First-principles data

| Formula | Case | Functional | Remark | Result |
|---|---|---|---|---|
| dissociation of adsorbed Co(CH₂CHCH) into Co* and CH₂CHCH* on Co/Si-terminated CoSi₂(110) | - | RPBE//rev-vdW-DF2 | the barrier may be far too high, as the top wasn't joined to the reactant; no saddle, as the path falls straight to the products | peak energy of the proposed reaction pathway with respect to the adsorbed reactant 0.26 eV |
| gas-phase ligand exchange between Ti(CH₃)F₃ and Al(CH₃)₃ to form Ti(CH₃)₂F₂ and Al(CH₃)₂F | - | collision-limit rate theory on ωB97M-V//ωB97X-D3(BJ) | not checked against measurements; no saddle was found, and the real rate may be far lower | log10 of an upper bound on the high-pressure-limit rate coefficient in cm³ molecule⁻¹ s⁻¹ at 100 °C -9.7; log10 of an upper bound on the high-pressure-limit rate coefficient in cm³ molecule⁻¹ s⁻¹ at 200 °C -9.6; log10 of an upper bound on the high-pressure-limit rate coefficient in cm³ molecule⁻¹ s⁻¹ at 300 °C -9.5; log10 of an upper bound on the high-pressure-limit rate coefficient in cm³ molecule⁻¹ s⁻¹ at 400 °C -9.5 |
| antimony tritelluride | primary Te recoil, tetradymite, CN = 6 (Sb), 140-atom cell, T = 0 K, r2SCAN+rVV10 cell parameters, knock-on direction ≈3° off [0001] and 48° off the line to a bonded neighbour, straight path missing the Sb atom 2.1 Å ahead by 2.4 Å | r2SCAN molecular dynamics | not checked against measurements; from the kinematics of one head-on collision with a free atom | minimum xenon ion kinetic energy to reach the recoil threshold for any stable defect 10.4 eV; threshold electron energy for any lasting knock-on damage 427 keV |
| Si vacancy near the Si₃N₄/Si(111) interface | 0.7 Å from interface 1 into the Si, bonds to 1 N and 3 Si | DFT-HSE06 | one site in one model | M_tot (spin) for charge state 0 0.00 μB; minimum N-Si distance across the vacancy (q = 0) 1.80 Å |
| near-interface arsenic vacancy in the HfO₂/In-terminated InAs(001) stack | 1.9 Å into the InAs from interface 1, the upper cation-terminated (001) face of InAs against HfO2, at a site bonded to 4 In, Fermi level at the VBM of InAs, against grey As | DFT-r2SCAN | one site in one model; includes a wider rearrangement of the stack; not converged with the cell's size; not checked against measurements | formation energy for a defect charge of -1 3.15 eV; formation energy for a defect charge of -3 4.81 eV |
| added Mg atom in a-SrTiO₃ | Fermi level at the middle of the band gap | r2SCAN+rVV10 on r2SCAN geometries | not checked against measurements; a learned potential made the glass | preferred charge state 2 e |
| a-Ga₂O₃ | O atom (bonded to 3 Ga; 3.76 Å from the defect) at an O vacancy (charge 0; the missing O was bonded to 4 Ga; nearest metals Ga at 2.0 Å, Ga at 2.1 Å, Ga at 2.3 Å, Ga at 2.3 Å and Ga at 3.1 Å) | DFT-r2SCAN | such values missed their lab check; a learned potential made the glass | ¹⁷O C_Q 4.73 MHz; EFG asymmetry parameter η 0.40 |
| gaseous SO2Cl2 | name: sulfuryl chloride | binary-encounter-Bethe (BEB) theory on Hartree-Fock orbitals with an ωB97M-V threshold | not checked against measurements | Maxwellian-averaged ionization rate coefficient at an electron temperature of 2 eV 6.2e-17 m³/s; Maxwellian-averaged ionization rate coefficient at an electron temperature of 3 eV 8.2e-16 m³/s |